GaAl3P3Bi (space group R3m) was studied in DFT-r2SCAN, where its shear modulus (VRH average) equals 43.65 GPa, its E_VRH equals 109.5 GPa, its single-crystal elastic constant C11 equals 139.2 GPa, its single-crystal elastic constant C12 equals 44.80 GPa, its single-crystal elastic constant C13 equals 37.97 GPa and its single-crystal elastic constant C33 equals 147.9 GPa.

Within DFT-HSE06, neutral v_P (site 6 of 7) in Al6BP7 (space group R3m) (42-atom cell) is found to have a calculated widest gap in the density of states around EF of 1.127 eV, a calculated gap between the highest occupied and lowest unoccupied levels of 0.278 eV, a total spin magnetic moment of the cell of 1 μB and a maximum local spin moment of 0.219 μB.

A (11-20)-oriented slab of palladium diselenide (about 8 Å thick, with Pt for the outermost Pd) was studied in DFT-r2SCAN, where its work function equals 5.04 eV.

The (001) surface of CaGeO3 (space group C2/c) (8.0 Å film) was studied in DFT-PBEsol, where its calculated smallest direct gap equals 2.097 eV.

The (100) surface of CdHg4S2Se3 (space group I-4m2) (8.5 Å film) was studied in vdW-DF3-opt1, where its valence band maximum below the vacuum level equals 5.54 eV.

ordered In0.25Ga0.75Sb (space group Pmm2) was studied in SCAN+rVV10 (remark: doubtful: the k-points may have missed a band edge, or a crossing of bands), where its calculated gap between the highest occupied and lowest unoccupied levels equals 0.041 eV.

Within DSH, Sr2CuB2O6 (space group P21/c) is found to have a calculated gap between the highest occupied and lowest unoccupied levels of 7.096 eV and a maximum local spin moment of 0.867 μB.

Within r2SCAN+SOC, Zr3Au (space group P4/mmm) is found to have a formation energy of -0.35 eV per atom.

The (010) surface of BaNb2O6 (space group C2/m) (7.8 Å film) was studied in DFT-r2SCAN, where its valence band maximum below the vacuum level equals 6.40 eV.

the NaSO2Br(010) surface (space group P21/m) (11.0 Å film) was studied in DFT-PBEsol, where its calculated smallest direct gap equals 1.550 eV.

Within TM, ScV4Al8 (space group I4/mmm) is found to have an electronic DOS in a window of about ±0.4 eV centered on the Fermi energy of 0.681 states/eV per atom.

the TlSe-type In0.5Ga0.5Te(100) surface (space group I4/mcm) (4.1 Å film) was studied in r2SCAN+rVV10, where its surface energy equals 0.35 J/m^2.

Within DFT-HSE06, neutral v_N (next to 3 Ta and 3 W) in Ta2WN3 (space group P-6m2) (24-atom cell) is found to have an electronic DOS in a window of about ±0.4 eV centered on the Fermi energy of 0.158 states/eV per atom.

Ir2CuZn5 (space group I4/mmm) was studied in vdW-DF-C09 (remark: doubtful), where its electronic DOS in a window of about ±0.4 eV centered on the Fermi energy equals 0.341 states/eV per atom.

Neutral v_Ta (site 1 of 4) in Ta15Ru (space group Pm-3m) (32-atom cell) was studied in DFT-PBEsol, where its electronic DOS in a window of about ±0.4 eV centered on the Fermi energy equals 1.111 states/eV per atom.

Within DFT-HSE06, vanadium(V) oxide (space group Cc) is found to have a calculated widest gap in the density of states around EF of 2.982 eV and a calculated gap between the highest occupied and lowest unoccupied levels of 2.982 eV. Experiment gives V2O5 (phase not stated) an optical gap of 2.2 eV (undoped).

Ru2O5 (space group C2/c) was studied in DFT-r2SCAN, where its a-axis lattice constant equals 12.19 angstrom, its b lattice parameter equals 4.675 angstrom and its unit-cell parameter c equals 5.261 angstrom.

the Ta3TiC2Sn2(11-20) surface (space group P3m1) (8.0 Å film) was studied in DFT-r2SCAN, where its average distance from each atom to its closest neighbor equals 2.304 angstrom, its distance between the top and bottom atomic planes of the slab equals 6.976 angstrom and its shortest interatomic contact equals 2.068 angstrom.

Within r2SCAN+D3(BJ), a sheet of Sn3S4Se2 (space group C2/m) (2 layers) (remark: doubtful) is found to have an electron band mass of 0.35 m_0.

Within SCAN, Pt_Rh in ScRh2Si2 (space group I4/mmm) (1 in 10) (remark: doubtful: it includes the strain energy of another functional's geometry) is found to have a substitution energy of -0.05 eV.

Within DFT-r2SCAN, Ba substituting for K (site 2 of 2) in CsK2InCl6 (space group R3) (1 in 6) is found to have a total spin magnetic moment of the cell of 1 μB and a maximum local spin moment of 0.376 μB.

Within DFT-PBEsol, O substituting for N (site 2 of 5) in Ga2Al4N5As (space group Cm) (1 in 10) is found to have an electronic DOS in a window of about ±0.4 eV centered on the Fermi energy of 0.101 states/eV per atom.

Within vdW-DF-C09, half-Heusler HfPtPb (space group F-43m) (remark: doubtful: it includes the strain energy of another functional's geometry) is found to have a formation energy of -0.58 eV per atom.

Within DFT-r2SCAN, ordered Cu2NiSi0.5Ge0.5O5 (space group Cm) is found to have a mean atomic volume of 11.5 Å3/atom.